Calculated properties

aqueous reaction of the HF2⁻ ion with TiF3-NH2 (a model cluster for the oxidised surface of titanium nitride) that breaks the Ti–N bond, 3 additional explicit water molecules, 1 M etchant, pathway in which the metal first binds the incoming group by B3LYP-D4/C-PCM (remark: this method missed its lab check; another path, with a much lower barrier, may be taken instead; the metal has fewer neighbors than in many solids, so may react far more easily than its film; the metal may hold too few waters; ωB97M-V's barriers on metals are below measured ones) => Gibbs energy rise at 25 °C (between the two points that set ωB97M-V's barrier) 44.8 kJ/mol
WSe2 monolayer, one impact of a neutral 25 eV Ar atom, θ = 0°, impact parameters 1.12 Å to the topmost Se and 1.16 Å to W 1.7 Å below the top, T = 0 K, depth z positive into the slab from the highest host atom, z < 0 above it by r²SCAN molecular dynamics (remark: one trajectory, not a mean) => kinetic energy of the slab (at 1.2 fs) 0.00 eV, kinetic energy of the slab (at 7.1 fs) 0.00 eV, kinetic energy of the slab (at 13 fs) 0.00 eV, kinetic energy of the slab (at 19.2 fs) 0.11 eV, kinetic energy of the slab (at 26.4 fs) 1.70 eV, kinetic energy of the slab (at 39.6 fs) 7.13 eV
gaseous WCl5(thf), name: pentachloro(tetrahydrofuran)tungsten by r²SCAN-D4//ωB97X-D3(BJ) (remark: not checked against measurements) => vertical ionization energy 7.65 eV, adiabatic ionization energy 7.56 eV, vertical electron affinity 2.54 eV, adiabatic electron affinity 2.80 eV, anion vertical detachment energy 2.95 eV
reaction Mo((CH3)3CN)2Cl2* → Mo((CH3)3CN)Cl2* + (CH3)3CN* on Mo(110) precovered with 5.7 CH3 per nm², 1.75 nm² surface supercell by rev-vdW-DF2 (remark: this method missed its lab check on clean surfaces' barriers; a ligand has nearly left the adsorbed molecule; the barrier may be too high, as the path starts above the reactants' lowest state) => activation barrier from the adsorbed reactant 0.85 eV
amorphous In-Zn-O with In:Zn = 1:3, O atom (bonded to 1 In and 2 Zn; 1.56 Å from the defect) at interstitial H (charge +1; as a hydroxyl; nearest metals Zn at 2.3 Å, Zn at 2.4 Å, In at 2.6 Å, In at 2.8 Å and In at 2.9 Å) by HSE06 on r²SCAN geometries (remark: such values missed their lab check; a learned potential made the glass) => quadrupole coupling C_Q of ¹⁷O -3.28 MHz
hydroxylated α-Al2O3(0001), with 15.3 bridging OH per nm², band of the antisymmetric C-H stretch of CH3 bonded to Al (10 modes per cell) at the reacting site after the step O-SiMe3* + Al2Me6 → O-Al2Me5* + SiMe4 (earlier: SiMe3(NMe2) binds at O-H and loses NMe2 as HNMe2), 1.4 nm² cell by r²SCAN+rVV10 (remark: such values missed their lab check in r2SCAN+rVV10; the product may have lower forms) => harmonic wavenumber of the band's lowest mode 3046 cm-1, harmonic wavenumber of the band's highest mode 3077 cm-1, harmonic wavenumber (as seen by a field normal to the surface) 3054 cm-1, harmonic wavenumber (as seen by a field parallel to the surface) 3060 cm-1
gas-phase conversion of Ti(NH2)Br3 to Ti(NH2)2Br2 via protonolysis by NH3 with release of HBr by r²SCAN-D4//ωB97X-D3(BJ) (remark: the same calculation in ωB97M-V missed its lab check on transition metals' reaction enthalpies) => reaction enthalpy at 298 K 70.7 kJ/mol
polar o-phase (Pca21) HfO2 (010) film with 6 layers of metal ions and vacuum on both sides, polar axis c, 2×1 cell, bare, doped with 2 N for O and 1 O vacancy per 53 Å² cell, dopants in the second cation layer at the face with the higher vacuum level before doping by r²SCAN+rVV10 (remark: not checked against measurements) => solution energy (taking up NH3 and giving off H2O) 2.732 eV per N, change on doping in the vacuum-level step (face with the higher vacuum level before doping minus face with the lower vacuum level before doping) -0.35 eV
a-TiSi2O6, reaction Si-O + H2O → Si-OH + H-O of one molecule with one Si-O bond, one site chosen for a low-lying TS, bond length 1.66 Å, attacked Si neighbors: 4 O, leaving O neighbors: 1 Si + 1 Ti, Si–O–Ti angle: 142° by r²SCAN on r²SCAN+rVV10 geometries (remark: barely checked against measurements; a learned potential made the glass; other bonds change too; probably about 0.2 eV too low, to judge by coupled cluster on molecules; the search is unsure in glasses with a metal; counted from a lower form of the glass) => transition-state energy (relative to the free gas and the empty glass) 0.17 eV
(100) germanium with a 2×1 dimer reconstruction and every dimer atom singly H-terminated, etch step (*Ge)GeF3 → *GeF + GeF2(g) (GeF2 leaving; once the site has reacted with 2 HF), 1.28 nm² supercell by r²SCAN+rVV10 (remark: its k-points omit Γ, so the gap may be too wide) => highest occupied level of the slab (before the step, relative to vacuum) -5.47 eV, lowest unoccupied level of the slab (before the step, relative to vacuum) -3.99 eV
IGZO (InGaZnO4) (space group No. 10), vacancy–Hf complex (VGa–HfIn), ordered cation arrangement, In site with 6 O at 2.19 Å on average, magnetization 0 μB in charge state +2, 1 μB in charge state +1, metastable geometry in both charge states +2 and +1 by DD-r²SCAN (remark: the same atoms are lower as another defect; the spin is unsure; may be a broken-symmetry spin state; the carrier's state changes on the way, so the curve is extrapolated; the carrier changes its orbital on the way; such barriers missed their lab check, and real ones can be far lower) => Marcus capture barrier (electron capture at charge +2) 0.47 eV
(101) surface of α-cristobalite SiO2 with a single-silanol density of 4.9 nm⁻², C atom (in C7H11Ru; bonded to H, 2 C and Ru) of the adsorbed product of the step O-H* + Ru(EtCp)(dmpd) → O-Ru(dmpd)* + EtCpH (dmpd = 2,4-dimethylpentadienyl), at a coverage of 0.61/nm² by PBEsol ΔSCF on r²SCAN+rVV10 geometries (remark: not checked against measurements; the product may have lower forms) => core-level C 1s binding-energy shift (relative to C bonded to H, 2 C and Ru in gaseous Ru(EtCp)(dmpd), C-C 1.43 Å, C-Ru 2.22 Å) 0.72 eV
amorphous Ga-Zn-O with Ga:Zn = 1:2, O atom (neighbours Ga at 1.89 Å (which has 4 O), Zn at 2.00 Å (4 O), Zn at 2.04 Å (3 O), Zn at 2.11 Å (5 O); 2.8 Å from the defect) at an O vacancy (charge +2; the missing O was bonded to 1 Ga and 3 Zn; nearest metals Zn at 2.1 Å, Zn at 2.3 Å, Zn at 2.5 Å, Ga at 3.1 Å and Zn at 3.3 Å), broadening of 1 eV, energy axis shifted so the ZnO peak matches experiment by r²SCAN with a full core hole (remark: not checked against measurements; a learned potential made the glass; includes a lasting rearrangement of the glass) => peak cross-section of the O K-edge absorption (1st of 3 peaks) 1.01 Mb, peak cross-section of the O K-edge absorption (2nd of 3 peaks) 0.91 Mb, peak cross-section of the O K-edge absorption (3rd of 3 peaks) 0.54 Mb
antipolar orthorhombic (Pbca) ZrO2 with Ce on 12.5% of the cation sites, clamped to the polar phase's (001) plane at -2% biaxial strain, in its own lowest orientation, one quasi-random Zr28Ce4O64 cell by r²SCAN+rVV10 (remark: not checked against measurements) => calculated band gap (counting any defect levels) 2.42 eV
amorphous In-Ga-Zn oxide (In:Ga:Zn = 2:1:3), Zn atom (bonded to 4 O; 2.34 Å from the defect) at interstitial H (charge +1; as a hydroxyl; nearest metals Zn at 2.3 Å, Ga at 2.5 Å, Ga at 2.6 Å, In at 2.6 Å and In at 2.9 Å) by r2SCAN meta-GGA (remark: such values missed their lab check; a learned potential made the glass) => quadrupole coupling C_Q of ⁶⁷Zn 21.4 MHz, field-gradient asymmetry η 0.85
monoclinic gallium oxide, vacancy–Li complex (VO–LiGa), Ga site with 4 O neighbours at a mean 1.84 Å and O site with 3 Ga neighbours at a mean 1.91 Å, magnetic moment 1 μ_B at q = +1 and 0 μ_B at q = 0 by HSE06 + one-dimensional multiphonon theory (remark: the carrier changes its orbital on the way; the host also self-traps holes; from an extrapolated curve; such values missed their lab check badly, and real capture can be far faster) => direct multiphonon capture cross-section at 300 K (hole capture at charge 0) 8e-15 cm², direct multiphonon capture cross-section at 150 K (hole capture at charge 0) 1.3e-14 cm², direct multiphonon capture cross-section at 450 K (hole capture at charge 0) 5.9e-15 cm², direct multiphonon capture coefficient at 300 K (hole capture at charge 0) 4.8e-08 cm³/s, activation energy of the capture cross-section near 300 K (hole capture at charge 0) -0.02 eV
reaction Ir(C2H4)2(acac)* + H* → Ir(C2H4)2* + Hacac* on Ir(211) precovered with 5.5 H per nm², 1.82 nm² cell, Hacac: acetylacetone (enol), acac: acetylacetonate by optB88-vdW//rev-vdW-DF2 (remark: the same calculation in rev-vdW-DF2 missed its lab check on clean surfaces' barriers; the barrier may be too low, as DFT didn't follow the whole path; DFT didn't follow the whole path) => activation barrier from the separately adsorbed reactants 0.83 eV
reaction Co(tmeda)Cl2* → CoCl2* + tmeda* on Si-terminated CoSi2(111) precovered with 8.1 H per nm², 1.49 nm² cell, tmeda: tetramethylethylenediamine by optB88-vdW//rev-vdW-DF2 (remark: the same calculation in rev-vdW-DF2 missed its lab check on clean surfaces' barriers; the layer has a lower arrangement that the search missed) => energy of the transition state relative to the gas-phase reactant -2.04 eV
Nb (space group Im-3m), Cl migration by the interstitial mechanism, under 1 bar of Cl2, as if the solution stayed dilute and no compound formed by PBEsol + harmonic transition-state theory on rescaled r²SCAN geometries and vibrations (remark: not checked against measurements) => log10 of the permeability in atoms/(m s) (100 °C) -9.0, log10 of the permeability in atoms/(m s) (400 °C) 2.8, log10 of the permeability in atoms/(m s) (800 °C) 8.3
solid Cu(C10H12NO)2 (C10H12NO has SMILES CC(C)N=c1cccccc1[O-]), crystal type: molecular, space group: P41212, formula units per primitive cell: 4 by rev-vdW-DF2 (remark: this method missed its lab check on differences between like compounds; this functional's sublimation energies depend on the pseudopotentials) => static sublimation energy (no vibrations) 152.2 kJ/mol, sublimation enthalpy at 298 K 148.0 kJ/mol, energy to separate the crystal into unrelaxed molecules 158.8 kJ/mol, energy change of a free molecule on relaxing from its shape in the crystal -6.6 kJ/mol
pristine Cu2O(111), C atom (bonded to 2 H, C and S) of intact adsorbed EtSH, at a coverage of 0.81/nm² by HSE06 ΔSCF on r²SCAN+rVV10 geometries (remark: its lab check passed, but had no case like this; another termination may be more stable; the surface is metastable, as it has a lower form; less sure, as electrons probably drifted into a level that the hole pulls down) => core-level C 1s binding energy (from the vacuum level of the adsorbate-free surface, calibrated to one measured line) 291.07 eV
pristine aluminum (111) substrate, F atom (bonded to Al of the surface; one of 2 alike) of reacted XeF2 (split into Xe (with no bond to the surface) and 2 × F (on Al)), at a coverage of 0.91/nm² by r²SCAN+rVV10 (remark: other products may be lower) => bond length F-Al (to the surface) 1.68 Å, height above the adsorbate-free surface's top heavy atom 2.1 Å
amorphous In-Ga-Zn-O (In:Ga:Zn = 1:4:1), O atom (bonded to 1 In and 2 Ga; 2.78 Å from the defect) at an O vacancy (charge +2; the missing O was bonded to 1 In and 2 Ga; nearest metals Ga at 2.1 Å, In at 2.1 Å, Ga at 2.6 Å, Ga at 3.0 Å and In at 3.5 Å) by HSE06 on r²SCAN geometries (remark: such values missed their lab check; a learned potential made the glass) => quadrupole coupling C_Q of ¹⁷O 4.70 MHz
bilayer of a-Al2O3 on top of a-InGaZn4O7, O atom (bonded to 3 Al at 1.80 to 1.90 Å; 1.9 Å from the defect's centre; 3.8 Å into the amorphous Al2O3 from the interface) at an O vacancy (charge +2; 5.1 Å into the amorphous Al2O3 from the interface) in a stack by HSE06 ΔSCF (remark: atoms' shifts narrowly missed their lab check; one small model of the interface; includes a wider rearrangement of the stack) => core-level O 1s binding-energy shift (relative to the mean line inside the amorphous Al2O3 without the defect) 2.07 eV
thermal ALD of Ni on Ni(111) from Ni(EtCp)2, then H2O2, doses: 10 Pa for 2 s then 100 Pa for 10 s, with 5 s purges by a mean-field microkinetic model on rev-vdW-DF2 (worse than guessing on published processes) (remark: this model missed its lab check; may miss an oxide, with no Hubbard U; the model has no sink for the precursor's carbon, so any that stays limits growth; rests on which adsorbates are assumed to crowd each other; the precursor may go on decomposing, so the real window may end far lower; the film may be impure) => lowest temperature of the ALD window (scanned from 50 to 400 °C) 225 °C
prereaction complex for the ligand exchange Ta(CH3)2I3(g) + Al(CH3)3(g) → Ta(CH3)3I2(g) + Al(CH3)2I(g), S = 0 by PBE0-D3(BJ)//ωB97X-D3(BJ) (remark: not checked against measurements) => enthalpy at 298 K relative to the separated reactants -33.5 kJ/mol
ZnTe (F-43m) with Li on 3.12% of the Zn sites (5.6×10²⁰ cm⁻³), periodic array of neutral dopants, at the undoped r2SCAN+rVV10 lattice, no spin-orbit coupling by LAK on r²SCAN geometries (remark: not checked against measurements) => band velocity relative to the undoped band's (corrected for the array's band folding, at the Fermi surface) 0.97, spectral weight kept by the unfolded band (at the Fermi surface) 98 %, share of the band on Li (at the Fermi surface) 0.4 %, share of the band on the replaced atom before doping (at the Fermi surface) 0.6 %
a single Sn adatom on bare GaN(10-10) by transition-state theory on HSE06//r²SCAN+rVV10 with r²SCAN+rVV10's prefactor (remark: the same calculation in r2SCAN+rVV10 missed its lab check on barriers; the program warned about an electronic state; assumes that the spin changes freely along the path) => rate per path of hopping in the second easiest direction (25 °C) 6.6e-15 s⁻¹, rate per path of hopping in the second easiest direction (100 °C) 1.5e-09 s⁻¹, rate per path of hopping in the second easiest direction (250 °C) 0.0019 s⁻¹, rate per path of hopping in the second easiest direction (400 °C) 4.5 s⁻¹
NiF2 (110), reaction Ni* + 2 F* + SiI4(g) → Ni vacancy + NiFI(g) + SiFI3(g) at a top Ni atom (originally bonded to 5 F), surface unit cell of 1.20 nm² by r²SCAN+rVV10 (remark: this method missed its lab check on which materials etch) => overall reaction energy per atom removed 4.29 eV
aluminum arsenide (AlAs), Al-site Sc (ScAl), charge 0, atom: As with 3 Al at 2.44 to 2.45 Å and 1 Sc at 2.60 Å, 2.6 Å from the defect by PBEsol ΔSCF on r²SCAN geometries (remark: such values missed their lab check; one k-point can split like atoms by about 0.3 eV) => core-level As 3d binding-energy shift (relative to the perfect crystal) -0.22 eV
clean AlN(10-10), ordered monolayer of the phosphonic acid C6H7O3P (R-PO(OH)2 → RPO3H* + H*, R = phenyl, H* on a surface anion) by r²SCAN+rVV10 on rev-vdW-DF2 geometries (remark: this kind of calculation missed its lab check; at one density or more, protons moved, so the layer isn't quite the equation's product; at one density or more, the molecules pull a cation off the surface, and may etch it) => packing density with the lowest energy per molecule (out of 2.59, 3.24 and 4.32) 3.24 molecules/nm²
HCO adsorbed on Rh(111) precovered with 1.3 (Cp) per nm², 1.57 nm² cell by optB88-vdW//rev-vdW-DF2 (remark: the same calculation in rev-vdW-DF2 missed its lab check on clean surfaces) => formation energy (against CH4(g), H2O(g) and H2(g)) 1.09 eV